DFT results

Q: What does HSE06 give for Ti3Zr [P-6m2]?
A: The density of states within about 0.2 eV of the Fermi level is 0.544 states/eV per atom and the mean Fermi velocity is 3.842 10⁵ m/s.

Q: What does HSE06 give for La4SnGe3 [Cm]?
A: The density of states within about 0.2 eV of the Fermi level is 0.589 states/eV per atom.

Q: What does LDA give for BaHfSb2 [R-3m] (at the lattice parameters of BaHfAs2)?
A: The density of states within about 0.2 eV of the Fermi level is 0.238 states/eV per atom and the mean Fermi velocity is 6.411 10⁵ m/s.

Q: What does rSCAN give for Ag3Ga [Pm-3m] (under biaxial strain of +1.6% in the (111) plane, other dimensions fixed)?
A: The density of states within about 0.2 eV of the Fermi level is 0.311 states/eV per atom and the mean Fermi velocity is 11.66 10⁵ m/s.